DFT results

| crystal | symmetry | case | functional | remark | result | experiment |
|---|---|---|---|---|---|---|
| Cd2Zn3 | P-3m1 | on the lattice of Au2Zn3 | r2SCAN | - | DOS within ~0.2 eV of EF 0.232 states/eV per atom | - |
| AuCuV2 | P4mm, tetragonal | - | MS2 | - | DOS within ~0.2 eV of EF 1.153 states/eV per atom; ⟨vF⟩ 2.408 10⁵ m/s | - |
| Mn3Rh | Pm-3m, cubic | +0.75% biaxial strain parallel to (001) | PBEsol | doubtful | DOS within ~0.2 eV of EF 0.907 states/eV per atom; ⟨vF⟩ 3.647 10⁵ m/s; spin polarization around the Fermi energy -9.70 %; maximum atom-resolved spin moment 2.415 μ_B; total energy per atom referenced to zero strain -99.76 meV atom⁻¹; average of the two in-plane principal stresses (tension taken as positive) -4.628 GPa | unstrained Mn3Rh (cubic, Pm-3m): ordered moment 3.5 μB (for Mn, 4.2 K) |
| TiTaCuC | R3m | on the lattice of TiTaAuC | LDA | - | DOS within ~0.2 eV of EF 0.571 states/eV per atom; ⟨vF⟩ 2.258 10⁵ m/s | - |
| GaAlNAs | P3m1 | - | r2SCAN | - | DOS within ~0.2 eV of EF 0.114 states/eV per atom; unscreened plasma energy averaged over polarisation directions 2.243 eV; Drude plasma frequency for light polarized in the basal plane 2.433 eV; bare c-axis plasma frequency ωp,c 1.803 eV; ⟨ρλ⟩ (orientational average) 52.06 10⁻¹⁶ Ω m²; product of resistivity and electron mean free path in the ab plane 41.53 10⁻¹⁶ Ω m² | - |
| PPbTa | P4/nmm, tetragonal | - | SG4 | - | DOS within ~0.2 eV of EF 0.444 states/eV per atom | - |
| Co2NiPt | I4/mmm, tetragonal | -2% biaxial strain parallel to (100) | rMS-RPBEl | - | DOS within ~0.2 eV of EF 0.791 states/eV per atom; ⟨vF⟩ 3.799 10⁵ m/s; spin polarization around the Fermi energy -60.74 %; maximum atom-resolved spin moment 1.977 μ_B | - |
| Mo3NbTa | I4mm, tetragonal | - | MS1 | - | DOS within ~0.2 eV of EF 0.522 states/eV per atom | - |
| PdTa3 | Pm-3n, cubic | - | r²SCAN+rVV10 | - | DOS within ~0.2 eV of EF 0.991 states/eV per atom | - |
| FeP2RhSr | I-4m2, tetragonal | - | PBEsol | - | DOS within ~0.2 eV of EF 0.426 states/eV per atom; Voigt–Reuss–Hill shear modulus 55.74 GPa; E_Hill 140.4 GPa; C11 228.2 GPa; C12 87.80 GPa; C13 57.21 GPa | - |
| AlHfNiPt | F-43m, cubic | - | MS-PBEl | - | DOS within ~0.2 eV of EF 0.600 states/eV per atom; ⟨vF⟩ 4.625 10⁵ m/s | - |
| HfZn3 | Pm-3m, cubic | - | optB88-vdW | - | DOS within ~0.2 eV of EF 0.635 states/eV per atom; ⟨vF⟩ 4.635 10⁵ m/s; Voigt–Reuss–Hill shear modulus 42.98 GPa; E_Hill 113.2 GPa; C11 130.8 GPa; C12 88.70 GPa | - |
| InMoZn2 | P4/mmm, tetragonal | - | HSE12s | - | DOS within ~0.2 eV of EF 0.499 states/eV per atom | - |
| ordered CaCuP0.5As0.5 | P-6m2, hexagonal | +1.6% [1-100] uniaxial strain | PBEsol | - | DOS within ~0.2 eV of EF 0.152 states/eV per atom; total energy per atom referenced to zero strain 2.392 meV atom⁻¹; tension-positive uniaxial stress 2.567 GPa | - |
| HfSi6TaTi | P2, monoclinic | - | PBEsol | - | DOS within ~0.2 eV of EF 0.280 states/eV per atom; Voigt–Reuss–Hill shear modulus 133.4 GPa; E_Hill 315.4 GPa; νH 0.183; isotropic aggregate VP 6.873 km/s; polycrystalline transverse sound velocity 4.283 km/s | - |
| Hf2SSe5V | P3m1, trigonal | - | EV93 | - | DOS within ~0.2 eV of EF 0.249 states/eV per atom; spin polarization around the Fermi energy 77.87 %; maximum atom-resolved spin moment 1.353 μ_B | - |
| Al2Ir5La | I4/mmm, tetragonal | constrained to the LaPt5Al2 lattice | optB88-vdW | - | DOS within ~0.2 eV of EF 0.744 states/eV per atom | - |
| Ge2In2S5 | P-3m1 | - | HSE06 | - | DOS within ~0.2 eV of EF 0.156 states/eV per atom | - |
| C4Si2VW | P3m1, trigonal | - | HISS | - | DOS within ~0.2 eV of EF 0.265 states/eV per atom | - |
| GaSe2Y3 | Immm, orthorhombic | -2% biaxial strain parallel to (001) | PBEsol | - | DOS within ~0.2 eV of EF 0.220 states/eV per atom; total energy per atom referenced to zero strain 8.778 meV atom⁻¹; average of the two in-plane principal stresses (tension taken as positive) -3.061 GPa | - |
| GaMn2Ti | Fm-3m, cubic | -1.2% biaxial strain parallel to (001) | LDA | doubtful | DOS within ~0.2 eV of EF 0.711 states/eV per atom; ⟨vF⟩ 1.637 10⁵ m/s; spin polarization around the Fermi energy -78.09 %; maximum atom-resolved spin moment 1.790 μ_B | - |
| ordered In0.5Al0.5Sb | P4/mmm, tetragonal | - | BEEF-vdW | - | DOS within ~0.2 eV of EF 0.587 states/eV per atom | - |
| Ag3Hg2 | C2/m, monoclinic | - | r²SCAN+D3(BJ)+SOC | - | DOS within ~0.2 eV of EF 0.256 states/eV per atom | - |
| ZrHfNbN3 | P3m1 | - | optPBE-vdW | - | DOS within ~0.2 eV of EF 0.358 states/eV per atom | - |